MoCrSb4 [Cm], (001) biaxial strain, ε = -1.2% by DFT (PBEsol) => density of states within about 0.4 eV of the Fermi energy 0.526 states/eV per atom, largest local magnetic moment (spin contribution) 1.641 μB, elastic strain energy 3.294 meV atom⁻¹, average in-plane normal stress (+ tensile, − compressive) -2.305 GPa